Calculated properties

r²SCAN on HSE06 geometries run on HfZrO4 [Pc], Al on Hf's site next to interstitial H, polar orthorhombic phase, Hf and Zr in alternate (001) planes, charge +1, spin 1/2, about C1 symmetry, nucleus: H with 1 O at 0.98 Å and 1 Zr at 2.45 Å, part of the defect, 3.08 Å from the atom with the most spin (remark: a lower, rearranged state exists) finished: isotropic ¹H HFCC a_iso = 0.20 MHz, ¹H dipolar hyperfine coupling T (A∥ = a_iso + 2T) = 4.78 MHz, atomic spin population (Voronoi partitioning) = 0.005 electrons